DFT results

r2SCAN+rVV10 gives RbBa4Sb3O (space group I4/mcm) an isochoric specific heat at 298 K of 0.214 J/(g K).

r²SCAN gives ScCoAl5 (space group P4/mmm) (at 300 K) (remark: metallic, and in good metals electrons carry most of the heat; the lattice part leaves out scattering by electrons, so may be too high) an electronic thermal conductivity by Wiedemann Franz at 300 K of 68 W/(m K), a lattice thermal conductivity of 13 W/(m K), an isotopically pure lattice thermal conductivity of 13 W/(m K), a lattice thermal conductivity in 100 nm grains of 8.7 W/(m K), a lattice thermal diffusivity of 5.7 mm²/s, an isochoric heat capacity of 2.27 MJ/(m³ K) and a heat capacity weighted anharmonic linewidth percent of frequency of 0.76.

r²SCAN predicts that CdMg3S4 (space group P-43m) has a strongest infrared line of 332 cm-1, a strongest infrared line's intensity of 1330 km/mol, a total infrared intensity of 2825 km/mol and a highest polar longitudinal frequency of 412 cm-1.

r2SCAN+U+rVV10 and HSE06 gives CsTi(C2O4)2·5H2O (space group P21/m) a static dielectric constant of 5.4.

r2SCAN+U gives VSrF6 (space group P-1) a vibrational free energy (50 K) of 51 meV/atom, a vibrational free energy (100 K) of 49 meV/atom, a vibrational free energy (200 K) of 34 meV/atom, a vibrational free energy (298 K) of 11 meV/atom, a vibrational free energy (600 K) of -98 meV/atom and a vibrational free energy (1000 K) of -299 meV/atom.

r2SCAN+rVV10 gives AlCuCOCl4 (space group P-1) a highest phonon frequency of 2177 cm-1, a highest longitudinal phonon frequency at gamma of 2177 cm-1, a mean phonon frequency of 289 cm-1, a Debye temperature of the mean phonon frequency of 554 K, a widest phonon gap of 1599 cm-1 and a zero point energy of 53.7 meV/atom.

r²SCAN predicts that WZn2CaN4 (space group Pmn21) (remark: signs depend on the cell's orientation) has a piezoelectric stress coefficient (e15) of 0.05 C/m², a piezoelectric stress coefficient (e24) of 0.56 C/m², a piezoelectric stress coefficient (e31) of 0.33 C/m², a piezoelectric stress coefficient (e32) of 0.18 C/m² and a piezoelectric stress coefficient (e33) of -0.84 C/m².

r2SCAN+U+rVV10 predicts that MoO5P (space group P4/n) (evaluated at temperature T = 600 K) has a lattice thermal conductivity of 5.3 W/(m K), an isotopically pure lattice thermal conductivity of 5.3 W/(m K), a lattice thermal conductivity in 100 nm grains of 4.0 W/(m K), a lattice thermal diffusivity of 1.7 mm²/s, an isochoric heat capacity of 3.14 MJ/(m³ K) and a heat capacity weighted anharmonic linewidth percent of frequency of 2.3.

r2SCAN+U gives Mn2Na4O5 (space group Fddd) a rms displacement at 298 K (O, a) of 0.077 Å, a rms displacement at 298 K (O, b) of 0.092 Å and a rms displacement at 298 K (O, c) of 0.072 Å.

r²SCAN gives Ni16V6Si7 G-phase a rms displacement along one axis at 0 K (V) of 0.045 Å, a rms displacement along one axis at 0 K (Ni) of 0.038 Å and a rms displacement along one axis at 0 K (Si) of 0.045 Å.

r2SCAN+rVV10 gives tetragonal Rb2TeBr6 (space group I4/m) (remark: without LO-TO splitting) a highest zone-center phonon frequency of 192 cm-1.

r²SCAN gives SbB3O6 (space group C2) (remark: signs depend on the cell's orientation) a piezoelectric strain coefficient (d14) of 1.8 pC/N, a piezoelectric strain coefficient (d16) of -8.1 pC/N, a piezoelectric strain coefficient (d21) of 2.5 pC/N, a piezoelectric strain coefficient (d22) of -14.1 pC/N, a piezoelectric strain coefficient (d23) of -0.8 pC/N and a piezoelectric strain coefficient (d25) of 4.3 pC/N.

r²SCAN gives AlCa2F8 (space group C2/m) a mean on site force constant (Ca) of 129 N/m, a mean on site force constant (Al) of 356 N/m and a mean on site force constant (F) of 115 N/m.

r2SCAN+U and HSE06 gives Mo3AlSr6O14 (space group C2) a largest longitudinal e of 0.21 C/m², a largest longitudinal d of 1.0 pC/N, a largest shear d of 2.4 pC/N, a size of hydrostatic d of 0.8 pC/N, a largest longitudinal g of 6.0 mV m/N and a largest thickness coupling k2 of 0.1 %.

r2SCAN+SOC gives electrons as charge carriers in AgLaCa2Se4 (space group P2/m) a Seebeck coefficient at 300 K (doping 1e+18 per cm³) of -491 μV/K, a Seebeck coefficient at 300 K (doping 1e+19 per cm³) of -296 μV/K, a Seebeck coefficient at 300 K (doping 1e+20 per cm³) of -124 μV/K and a Seebeck coefficient at 300 K (doping 1e+21 per cm³) of -18 μV/K.

r2SCAN+rVV10 gives CrTeS4 (space group P2/m) (evaluated at temperature T = 600 K) a frequency below which heat is carried in 100 nm grains (50%) of 78 cm-1 and a frequency below which heat is carried in 100 nm grains (90%) of 171 cm-1.

r2SCAN+U predicts that FeMnY2O6 (space group P21/c) has a nearest neighbours (Mn–O) of 1.92 Å, a nearest neighbours (Fe–O) of 1.95 Å and a nearest neighbours (Y–O) of 2.25 Å.

HSE06+SOC predicts that p-type transport in AsSeS (space group P21) has a highest power factor over relaxation time (300 K) of 9.8 ×10¹⁰ W/(m K² s), a highest power factor over relaxation time (600 K) of 22 ×10¹⁰ W/(m K² s) and a highest power factor over relaxation time (900 K) of 30 ×10¹⁰ W/(m K² s).

r²SCAN predicts that TaLi2O3 (space group Fddd) (remark: without LO-TO splitting) has a highest zone-center phonon frequency of 702 cm-1.

r2SCAN+SOC predicts that p-type transport in AlNaSi3O8 (space group P-1) (remark: The holes are so heavy that they may hop rather than move in bands, which the calculation assumes) has a Seebeck coefficient at 900 K (doping 1e+18 per cm³) of 813 μV/K, a Seebeck coefficient at 900 K (doping 1e+19 per cm³) of 615 μV/K, a Seebeck coefficient at 900 K (doping 1e+20 per cm³) of 416 μV/K and a Seebeck coefficient at 900 K (doping 1e+21 per cm³) of 216 μV/K.

r²SCAN predicts that Ti4MoIr3 (space group I4/mmm) has a plasma energy of 3.9 eV, a root mean square Fermi speed of 0.40 ×10⁶ m/s, a states of both spins at Fermi level of 0.55 per eV per atom, an electron phonon coupling lambda of 0.47, a transport electron phonon coupling of 0.49 and a phonon energy below which half of the transport coupling lies of 13 meV.

HSE06+SOC predicts that electrons as charge carriers in Mg2Sr2As3 (space group C2/m) has a highest power factor over relaxation time (300 K) of 8.2 ×10¹⁰ W/(m K² s), a highest power factor over relaxation time (600 K) of 14 ×10¹⁰ W/(m K² s) and a highest power factor over relaxation time (900 K) of 16 ×10¹⁰ W/(m K² s).

r²SCAN predicts that BaCu2O3 (space group Cmmm) (at 300 K) has a lattice thermal conductivity of 6.6 W/(m K), an isotopically pure lattice thermal conductivity of 6.6 W/(m K), a lattice thermal conductivity in 100 nm grains of 4.5 W/(m K), a lattice thermal diffusivity of 2.8 mm²/s, an isochoric heat capacity of 2.35 MJ/(m³ K) and a heat capacity weighted anharmonic linewidth percent of frequency of 2.6.

r²SCAN predicts that MgSrF4 (space group Cmc21) has a spontaneous polarisation of 13.8 μC/cm², a switching barrier upper bound of 35.9 meV/atom, a polar well depth upper bound of 35.9 meV/atom, an ideal switching field upper bound of 48.2 MV/cm and a non-polar reference's energy above the crystal of 35.9 meV/atom.